tetragonal HfTe (P4/nmm) (biaxially strained by +3.6% in the (001) plane, cell otherwise fixed) was studied in DFT (LDA) (remark: doubtful), where its mean Fermi velocity equals 3.215 10⁵ m/s. cubic MnFe₇ (Im3̄m) was studied in MEAM (force field), where its longitudinal speed of sound in a polycrystal equals 5.994 km/s, its transverse speed of sound in a polycrystal equals 3.281 km/s and its elastic Debye temperature equals 478.4 K. cubic TaNi (Pm3̄m) was studied in EAM (force field) (remark: doubtful: the cell is unstable against strain in DFT), where its shear modulus (Hill average) equals 34.93 GPa, its Young's modulus (Hill average) equals 97.55 GPa, its elastic constant C11 equals 162.5 GPa, its elastic constant C12 equals 154.3 GPa, its elastic constant C44 equals 97.65 GPa and its Poisson's ratio (Hill average) equals 0.397. Within DFT-r2SCAN, ZnPb4SSe4 (I4/m) is found to have a hole mass (harmonic mean over directions) of 0.268 m_e. ZrPt2Se6 (C2/m) (-2.4% biaxial strain in the (001) plane) was studied in HSE06+D3, where its mean electron effective mass equals 0.44 electron masses. InGaTe2 (I4/mcm) was studied in DFT-r2SCAN, where its volume equals 30.9 Å³ per atom. Within r²SCAN+rVV10, monoclinic RhCuAl₄ (C2/m) is found to have a formation energy of -0.43 eV per atom. Within DFT-r2SCAN, MgC2 (P42/mnm) (+1.5% biaxial strain in the (110) plane, other dimensions held) is found to have a mean electron effective mass of 0.44 electron masses.